At the r2SCAN+U+rVV10 level, TiOBr [Pmmn, #59] (at 300 K) shows a median speed of the phonons responsible for heat conduction along the easiest heat-flow direction of 2.8 km s⁻¹ and a median lifetime of heat-carrying phonons along the direction of highest thermal conductivity of 5.8 ps.
At the r²SCAN level, Ga4TiO8 [C2/m, #12] (at 300 K) shows a median group velocity of heat-carrying phonons along the direction of lowest thermal conductivity of 2.2 km s⁻¹ and a median lifetime of phonons carrying heat along the worst-conducting direction of 8.0 ps.
At the r²SCAN level, rutile-type IrO2 (at 300 K) shows a median speed of the phonons responsible for heat conduction along the easiest heat-flow direction of 3.0 km s⁻¹ and a median lifetime of heat-carrying phonons along the direction of highest thermal conductivity of 48 ps.
According to r2SCAN+rVV10, Sc2Te3 [Immm] (at 300 K) has a median group velocity of heat-carrying phonons along the direction of lowest thermal conductivity of 1.5 km s⁻¹ and a median lifetime of phonons carrying heat along the worst-conducting direction of 38 ps.
At the r²SCAN level, AgMg(CO3)2 [P-1, #2] (at 600 K) shows a median group velocity of heat-carrying phonons along the direction of lowest thermal conductivity of 1.8 km s⁻¹ and a median lifetime of phonons carrying heat along the worst-conducting direction of 3.4 ps.
According to r2SCAN+rVV10, Rb2LuScS4 [P-3m1, #164] (at 600 K) has a median group velocity of heat-carrying phonons along the direction of lowest thermal conductivity of 1.7 km s⁻¹ and a median lifetime of phonons carrying heat along the worst-conducting direction of 10 ps.
According to r2SCAN+rVV10, AgAl5Te8 [P-42m] (at 300 K) has a median speed of the phonons responsible for heat conduction along the easiest heat-flow direction of 1.1 km s⁻¹ and a median lifetime of heat-carrying phonons along the direction of highest thermal conductivity of 19 ps.
According to r²SCAN, Na2UO4 [Pbam] (at 300 K) has a median speed of the phonons responsible for heat conduction along the easiest heat-flow direction of 3.6 km s⁻¹ and a median lifetime of heat-carrying phonons along the direction of highest thermal conductivity of 3.8 ps.
According to r²SCAN, SrGe3S4 [Pm, #6] (at 300 K) has a median speed of the phonons responsible for heat conduction along the easiest heat-flow direction of 1.5 km s⁻¹ and a median lifetime of heat-carrying phonons along the direction of highest thermal conductivity of 3.9 ps.
According to r2SCAN+rVV10, Ba2ZrTe2S2 [I4/mmm] (at 600 K) has a median speed of the phonons responsible for heat conduction along the easiest heat-flow direction of 2.0 km s⁻¹ and a median lifetime of heat-carrying phonons along the direction of highest thermal conductivity of 2.4 ps.
According to r²SCAN, Ac3O4I [P4/mmm, #123] (at 300 K) has a median speed of the phonons responsible for heat conduction along the easiest heat-flow direction of 1.5 km s⁻¹ and a median lifetime of heat-carrying phonons along the direction of highest thermal conductivity of 7.9 ps.
At the r2SCAN+rVV10 level, CrAsSe4 [C2/m, #12] (at 300 K) shows a median group velocity of heat-carrying phonons along the direction of lowest thermal conductivity of 1.1 km s⁻¹ and a median lifetime of phonons carrying heat along the worst-conducting direction of 28 ps.